According to BEEF-vdW, tetragonal CuNb [P4/mmm, #123] has an elastic Debye temperature of 328.5 K.
At the GGA-PBEsol level, RbScIn2I6 [R3] shows an elastic Debye temperature of 68.12 K.
According to r²SCAN, V4Cr2N3 [C2] has an elastic Debye temperature of 737.8 K.
According to PET-MAD-S 1.6 (machine-learned potential), orthorhombic GeSi9C2 [Pmm2, #25] has an elastic Debye temperature of 637.3 K.
At the GGA-PBEsol level, rhombohedral PtMg2Ba [R3m, #160] shows an elastic Debye temperature of 158.9 K.
According to GGA-PBEsol, tetragonal Al2ScSi [I-4m2, #119] has an elastic Debye temperature of 635.9 K.
According to GGA-PBEsol, tetragonal Al3GaN4 [I-42m, #121] has an elastic Debye temperature of 806.1 K.
According to SevenNet-l3i5 (machine-learned potential), TiCu2 [Fd-3m] has an elastic Debye temperature of 371.3 K.
According to PET-MAD-S 1.6 (machine-learned potential), Sn4RuP4 [P1] has an elastic Debye temperature of 350.6 K.
According to PET-OMAD-S (machine-learned potential), orthorhombic Al2Ga2As3Sb [Cmm2, #35] has an elastic Debye temperature of 312.6 K.
At the GGA-PBEsol level, trigonal ZnHg2Be3Te6 [P3m1, #156] shows an elastic Debye temperature of 207.2 K.
At the GGA-PBEsol level, InGa3Al2N6 [P-4m2] shows an elastic Debye temperature of 611.5 K.
According to GGA-PBEsol, Y5Ta2O12 [C2/m] has an elastic Debye temperature of 465.5 K.
At the HSE level, YVN2 [R-3m] shows an elastic Debye temperature of 723.1 K.
According to GGA-PBEsol, Ta3In [P4/mmm] has an elastic Debye temperature of 291.8 K.
According to GGA-PBEsol, tetragonal SnCs2Cl4I2 [I4/mmm, #139] has an elastic Debye temperature of 112.5 K.
At the r²SCAN level, tetragonal B2AsP [P-4m2, #115] shows an elastic Debye temperature of 850.1 K.
At the GGA-PBEsol level, orthorhombic RuLaSr [Cmcm, #63] shows an elastic Debye temperature of 154.7 K.
At the GGA-PBEsol level, Ag6Si [C2/m] shows an elastic Debye temperature of 220.2 K.
According to GGA-PBEsol, rhombohedral Mg4KP3 [R-3m, #166] has an elastic Debye temperature of 431.8 K.
According to DFT-LDA, cubic PtPdCr6N2 [Fm-3m, #225] has an elastic Debye temperature of 615.6 K.
According to SOGGA, trigonal In2ScN3 [P-3m1, #164] has an elastic Debye temperature of 567.0 K.
According to SevenNet-0 (machine-learned potential), Mn3CoB2 [Fmm2] has an elastic Debye temperature of 554.5 K.
At the GGA-PBEsol level, monoclinic Ba4AsSe2I [P2/m, #10] shows an elastic Debye temperature of 193.0 K.
According to PET-OMat-S (machine-learned potential), orthorhombic Ga2AlCo4Ge [Pmmm, #47] has an elastic Debye temperature of 361.1 K.
At the GGA-PBEsol level, Nb4Mo3Pt [Pmmm] shows an elastic Debye temperature of 375.2 K.
At the PET-OMAD-S (machine-learned potential) level, orthorhombic Al2Ga3InAs6 [Pmm2, #25] shows an elastic Debye temperature of 303.1 K.
According to MACE-MPA-0 (machine-learned potential), monoclinic HgPbSnO2Cl2 [Cm, #8] has an elastic Debye temperature of 147.3 K.
At the vdW-DF3-opt2 level, tetragonal CaCs2I2Cl2 [I4/mmm, #139] shows an elastic Debye temperature of 121.7 K.
At the PET-OMAD-S (machine-learned potential) level, monoclinic Al2In3N3P2 [Cm, #8] shows an elastic Debye temperature of 403.2 K.
According to PET-OMAD-S (machine-learned potential), cubic Rb4HI3 [Pm-3m, #221] has an elastic Debye temperature of 126.1 K.
According to GGA-PBEsol, hexagonal LaKSe2 [P6_3/mmc, #194] has an elastic Debye temperature of 220.2 K.